gallium antimonide (GaSb) (space group F$\bar{4}$3m), Li interstitial at the (111) coherent twin boundary, rotational twin, charge state +1 by HSE06 on r2SCAN geometries (remark: not checked against measurements) => segregation energy (on the lowest site in the fault, negative if bound, from the side of the polar fault on which the guest's energy is lower) -0.010 eV
zinc-blende gallium arsenide (space group F$\bar{4}$3m), gallium-site tantalum, charge state 0, 2 unpaired spins, defect concentration 1e20 cm⁻³ by PBEsol (partly with r2SCAN force constants) + T-matrix and Boltzmann transport (remark: the same calculation in r2SCAN missed its lab check; leaves out scattering by the defect's spin or reorientation; from a small supercell, whose images affect the defect strongly) => mean phonon-defect scattering rate from the force-constant change alone (0.5 THz) 0.042 ns⁻¹, mean phonon-defect scattering rate from the force-constant change alone (1 THz) 0.94 ns⁻¹, mean phonon-defect scattering rate from the force-constant change alone (1.5 THz) 11 ns⁻¹, mean phonon-defect scattering rate from the force-constant change alone (2 THz) 48 ns⁻¹, mean phonon-defect scattering rate from the force-constant change alone (3 THz) 33 ns⁻¹, mean phonon-defect scattering rate from the force-constant change alone (4 THz) 4.4 ns⁻¹
corundum (aluminum oxide), complex of an oxygen-site vacancy and oxygen-site fluorine, charge 0, spin 1/2, about C1 symmetry, nucleus: Al with 4 O at 1.84 to 1.97 Å and 1 F at 2.07 Å, 2.62 Å from the atom with the most spin by DFT-HSE06 (remark: the isotropic part lacks core polarization) => principal ²⁷Al hyperfine value (smallest in size) 686 MHz, principal ²⁷Al hyperfine value (middle in size) 687 MHz, principal ²⁷Al hyperfine value (largest in size) 761 MHz
fluorine substituting for oxygen in amorphous InGaZnO$_{4}$, Fermi level at the CB minimum, reservoirs ½F$_{2}$ and ½O$_{2}$ by HISS (remark: a learned potential made the glass; not checked against measurements; some sites trap no further electrons; some of its traps are shallow in r2SCAN, and may ionise in a larger cell) => standard deviation over sites of the formation energy (charge -1) 0.80 eV
gas-phase dissociative ionization e⁻ + PCl2(OSiMe3) → PCl2⁺ + OSiMe3 + 2 e⁻ by ωB97M-V//ωB97X-D3(BJ) (remark: not checked against measurements) => thermochemical threshold energy at 0 K 12.96 eV
gas-phase negative ion formation via e⁻ + InH$_{2}$(OH) → InH(OH)⁻ + H by r2SCAN-D4//ωB97X-D3(BJ) (remark: not checked against measurements) => thermochemical threshold energy at 0 K 1.18 eV
amorphous SiO2 with 4.1 OH per nm², reaction O-H* + Si2Cl6 → O-Si(SiCl3)Cl2* + HCl, 1.45 nm² cell, gas at 10 Pa by transition-state theory on HSE06-D3(BJ)//r2SCAN+rVV10 (remark: r2SCAN+rVV10 missed its lab check on sticking probabilities; one patch of a glass that a learned potential made; the saddle may be that of another motion; the slab has a lower form) => Arrhenius activation energy of the reaction from the adsorbed state (250 °C) 0.89 eV, log10 of the rate constant of the reaction from the adsorbed state in s⁻¹ (250 °C) 2.8, log10 of the reverse rate constant in s⁻¹ (250 °C) 0.9, log10 of the reaction probability per collision (250 °C) -5.9
the reaction AlH(CH3)Cl* → AlH(CH3)* + Cl* on Al-terminated θ-CuAl2(001) by r2SCAN+rVV10//rev-vdW-DF2 (remark: the same calculation in rev-vdW-DF2 missed its lab check) => activation barrier from the adsorbed reactant 0.37 eV, energy of the transition state relative to the gas-phase reactant -1.58 eV
surface dissociation step SiH$_{2}$CH$_{2}$CHCH$_{2}$* + * → SiHCH$_{2}$CHCH$_{2}$* + H* on Co/Si-terminated CoSi$_{2}$(110) by harmonic transition-state theory on r2SCAN+rVV10//rev-vdW-DF2 (remark: the same calculation in rev-vdW-DF2 missed its lab check on barriers; the surface itself rearranges) => log10 of the backward rate constant in s⁻¹ (300 °C, per site at unit coverages) 11.5
gas-phase dissociation TeMe(CF3)⁺ → Te(CF3) + CH3⁺ by ωB97M-V//ωB97X-D3(BJ) (remark: not checked against measurements) => dissociation energy at 0 K 3.44 eV
gaseous GeBr4⁺, doublet, cation of: germanium tetrabromide by ωB97X-D3(BJ) => zero-point energy 0.109 eV, lowest harmonic wavenumber 66 cm-1, highest harmonic wavenumber 408 cm-1
tBuNH2 adsorbed on bare Ru(0001), coverage 0.99 per nm², intact by vdW-DF2 (remark: the same calculation in r2SCAN+rVV10 missed its lab check) => adsorption energy (negative if bound) -1.05 eV
amorphous Si$_{3}$N$_{4}$ with 4.3×10¹⁴ cm⁻² NH$_{2}$ and 4.3×10¹⁴ cm⁻² NH, dichlorobis(cyclopentadienyl)hafnium adsorbed, surface cell area 1.16 nm² by optB88-vdW//r2SCAN+rVV10 (remark: not checked against measurements; one patch of a glass that a learned potential made; the reference surface relaxed to a lower form; the slab has a lower form) => molecular adsorption energy (negative if bound) -1.08 eV
gas-phase dissociative electron attachment e⁻ + Mg(NH2)(NEt2) → Mg(NH2) + NEt2⁻ by B2GP-PLYP-D3(BJ)//ωB97X-D3(BJ) (remark: not checked against measurements) => thermochemical threshold energy at 0 K 2.37 eV
F-doped amorphous Ga-Zn-O (one F_O, Ga:Zn = 1:2), on O site, pre-defect bond distances to Ga/Zn/Zn = 1.82/1.92/1.99 Å by HISS (remark: a learned potential made the glass; not checked against measurements; one site in one model) => reaction energy of filling the O vacancy (negative if favourable) (from ½F2, charge 0 when empty and +1 when filled, Fermi level at the conduction band minimum) -4.44 eV, reaction energy of filling the O vacancy (negative if favourable) (from ½F2, charge +2 when empty and +1 when filled, Fermi level at the conduction band minimum) -6.38 eV
adsorbate-free Ir(111), reaction OMe* + H* → MeOH (ligand's removal by adsorbed hydrogen; following MeOH → OMe* + H*), 1.02 nm² supercell by r2SCAN+rVV10 (remark: not checked against measurements) => reaction energy (to the separated products) 0.50 eV, reaction energy (to the adsorbed products, before desorption) -0.34 eV, desorption energy of the gaseous product 0.84 eV
the reaction cyclo[C(CH2CH3)(O)CHCHCHCH]* → CH3CH2C(O)CHCHCHCH* on Ni(111) by optB88-vdW//rev-vdW-DF2 (remark: the same calculation in rev-vdW-DF2 missed its lab check) => activation barrier from the adsorbed reactant 0.59 eV
indium phosphide (InP) (space group P6$_{3}$mc), I$_{1}$ stacking fault on (0001), image separation of 51 Å by TASK on r2SCAN geometries (remark: not checked against measurements; a shift away from the gap comes only from the repetition) => calculated band gap narrowing 0.008 eV, valence band edge relative to the perfect crystal's -0.002 eV, conduction band edge relative to the perfect crystal's -0.010 eV
Mg(NH$_{2}$) + NH$_{2}$ dissociation channel of the isolated Mg(NH$_{2}$)$_{2}$ molecule by r2SCAN-D4//ωB97X-D3(BJ) (remark: not checked against measurements) => bond dissociation energy at 0 K 3.34 eV
wurtzite gallium nitride (space group P6$_{3}$mc), gallium-site chromium, q = +1, spin state 2S = 2 by DFT-PBEsol (remark: from a small supercell, whose images affect the defect strongly) => on-site force constant of Cr (softest direction) 21.3 eV/Å², on-site force constant of Cr (intermediate direction) 23.1 eV/Å², on-site force constant of Cr (stiffest direction) 23.1 eV/Å²
single Au atom on freestanding GaSe monolayer with one Se vacancy in the top Se layer by rev-vdW-DF2 on r2SCAN+rVV10 geometries (remark: not checked against measurements; the highest hop lies on one face, not in the crossing) => barrier to pass through the sheet from where it lands (from above) 2.50 eV, barrier to pass through the sheet from where it lands (from below) 0.32 eV
3C-silicon carbide, carbon-site manganese, charge state +1, 2 unpaired electrons, off-site Mn resembling a vacancy-interstitial pair, free-carrier scattering neglected, defect concentration 1 × 10²⁰ cm⁻³, 300 K, RTA by HSE06 (partly with r2SCAN force constants) + T-matrix and Boltzmann transport (remark: the same calculation in r2SCAN missed its lab check on dopants that give free carriers; the defect's scattering is probably a little low; leaves out scattering by the defect's spin or reorientation; may not be converged in the phonon mesh; from a small supercell, whose images affect the defect strongly) => phonon frequency (below which 50% of the heat is carried) 1.9 THz, phonon mean free path (below which 50% of the heat is carried) 4000 nm
(2×1) Ge(100) with one hydrogen atom chemisorbed on each atom of the surface dimers, etch step (*Ge)2(*GeH)GeH + HF(g) + H2O(g) → (*Ge)(*GeH)GeHF + *GeH + H2O(g) (HF breaking the Ge-Ge back bond, with H2O as the proton's relay), cell area 1.28 nm² by r2SCAN+rVV10 => lower bound on the transition state's imaginary frequency 460 cm-1
gas-phase reaction TiCp(OMe)3 + H2 → TiH(OMe)3 + CpH by PBE0-D3(BJ) (remark: not checked against measurements) => activation enthalpy at 298 K (one step, from separated reactants) 183.9 kJ/mol, activation entropy at 298 K and 1 bar (one step, from separated reactants) -104 J/(mol K)
otherwise H-saturated Si(001)(2×1), reaction SiH2Cl2(g) → SiH2Cl* + Cl* (dissociative adsorption) at neighbouring atoms of two dimers in one row (bare Ge and bare Ge), 2.36 nm² supercell by transition-state theory on HSE06-D3(BJ)//r2SCAN+rVV10 (remark: r2SCAN+rVV10 missed its lab check on barriers; a barrierless path may exist) => log10 of the rate constant of crossing the barrier in s⁻¹ (from the adsorbed state, 800 °C) 11.1, log10 of the rate constant of crossing the barrier in s⁻¹ (from the adsorbed state, 1000 °C) 11.2
polar orthorhombic (Pca21) Hf0.5Zr0.5O2 with Zn on 3.12% of the cation sites and compensating vacancies on 1.56% of the O sites, (001) film at -2% biaxial strain, one quasi-random Zr16Hf15ZnO63 cell, single domain, axis 1 the long one and 3 along the polarization as counted from fluorite by DFT-r2SCAN (remark: not checked against measurements) => elastic constant C44 87 GPa, elastic constant C55 90 GPa, elastic constant C66 135 GPa
fcc Rh Σ3(111)[1$\bar{1}$0] symmetrical tilt grain boundary with W solute, area per solute atom of 0.75 nm² by DFT-r2SCAN (remark: only its sign was checked against measurements; the host has moments that may be an artifact) => Rice-Wang change in the work of separation per solute atom (negative if embrittling) (solute at its most stable site on either fracture surface) -0.30 eV, change in the work of separation per area (solute at its most stable site on either fracture surface) -0.06 J/m²
Si vacancy with added 2 H near the interface of SiO2 on the polar faces of 4H-SiC, 3.2 Å from the SiO$_{2}$/4H-SiC(0001) Si-face interface (interface 1), on the 4H-SiC side by DFT-HSE06 (remark: one site in one model; not checked against measurements) => binding energy (positive if bound) relative to 2 separate atoms of interstitial H 7.0 Å into the 4H-SiC (Fermi level at the CBM of 4H-SiC) 5.66 eV
HCOOH(ads) → HCOO(ads) + H(ads) on Mo(110) at a Br precoverage of 5.3 nm⁻², supercell area of 1.12 nm² by RPBE//rev-vdW-DF2 (remark: the layer rearranges into a higher form than its reference, and a lower one may exist; any barrier to entering the layer is left out) => energy of the transition state relative to the gas-phase reactant 0.36 eV
Ge (Fd-3m) doped with 0.781 at.% substitutional B (3.4×10²⁰ cm⁻³), neutral dopants in a periodic supercell, undoped r2SCAN lattice parameters, without SOC, CBM taken at L by TASK on r2SCAN geometries (remark: the same calculation in HSE06 missed its lab check) => rise of the absorption edge (undoped host with as many holes in jellium) 0.454 eV, optical effective mass (undoped host with as many holes in jellium) 0.250 m_e, unscreened plasma energy (undoped host with as many holes in jellium) 1.37 eV
a 4-atom Al cluster on monolayer h-BN, lowest form found, unreacted with the surface by DFT-PBEsol (remark: the same calculation in r2SCAN+rVV10 missed its lab check) => binding energy per atom against isolated adatoms (positive if bound) 1.48 eV, energy to detach one atom as an isolated adatom 2.28 eV, energy per atom relative to the bulk metal 1.97 eV, binding energy per atom against free atoms (positive if bound) 1.84 eV, energy to split into adsorbed clusters of 2 and 2 atoms 2.85 eV
gas-phase dissociation MoCpCl(CO)3 → MoCpCl(CO)2 + CO by r2SCAN-D4//ωB97X-D3(BJ) (remark: not checked against measurements; a ground state's spin is unsure) => bond dissociation energy at 0 K 1.39 eV